Calculated properties

We ran PET-OMat-S (machine-learned potential) on Zn₂Au₃Ti in P4/mmm and found that its Hill-averaged shear modulus GH is 28.92 GPa, its VRH Young's modulus is 80.10 GPa, its single-crystal elastic constant C11 is 133.0 GPa, its single-crystal elastic constant C12 is 104.8 GPa, its single-crystal elastic constant C13 is 109.8 GPa and its single-crystal elastic constant C33 is 128.0 GPa.
We ran PET-MAD-S 1.6 (machine-learned potential) on GaMgSrGe₂ in I4̄m2 and found that its formation energy is -0.46 eV/atom.
We ran HSE06 on a (100) slab of WTa₄C₅ (about 14 Å thick ({211} on the underlying cubic axes), with V for the outermost Ta) and found that its N(E) within ~0.2 eV of EF is 0.230 states/eV per atom, its spin polarization near the Fermi level is 8.16 % and its largest local magnetic moment (spin contribution) is 1.089 μB.
We ran LDA on Sb_{Se} in SeO₂ in P2₁2₁2₁ (1 in 8) and found that its total magnetization of the cell is 1 μB and its largest local magnetic moment (spin contribution) is 0.377 μB.